First-principles data

[r2SCAN with HSE06's shift] non-crystalline Zr₁₂.₄Ta₉.₄Nb₈.₅O₆₉.₇ (remark: a learned potential made the glass): computed Tauc gap = 4.37 eV, refractive index at 633 nm = 2.202
[r2SCAN with HSE06's shift] non-crystalline Ta₁₇.₂Ga₁₅.₉O₆₆.₉ (remark: a learned potential made the glass): computed Tauc gap = 4.91 eV, refractive index at 633 nm = 1.978